crystal  case  theory  remark  result
InGaZnO4 (amorphous, quench rate = 3 K/ps)  24 In atoms, defect-free, quenched sample 8  r²SCAN  not checked against measurements; a learned potential made the glass  mean initial-state In 1s BE shift of the 9 atoms with 5 O nearest neighbors (vs. the overall In mean) 0.07 eV; mean initial-state In 1s BE shift of the 15 atoms with 6 O nearest neighbors (vs. the overall In mean) -0.04 eV
a-SiO2 with 4.1 OH/nm²  reaction O-H* + Sn(NMe2)4 → O-Sn(NMe2)3* + HNMe2 (first ligand exchange), 1.45 nm² cell  HSE06-D3(BJ)//r²SCAN+rVV10  not checked against measurements; one patch of a glass that a learned potential made  E_ads before reaction (negative = bound) -1.67 eV; ΔE_rxn from the separated reactants to the separated products -1.62 eV; reaction energy at the most stable site found, from separated reactants to separated products -1.71 eV; energy of the adsorbed products relative to the separated reactants, before desorption -1.96 eV; product desorption energy 0.34 eV